Calculated properties

r2SCAN predicts that Rb2Ti6O13 (space group C2/m) (at 600 K) has a frequency below which heat is carried (50%) of 78 cm-1 and a frequency below which heat is carried (90%) of 341 cm-1.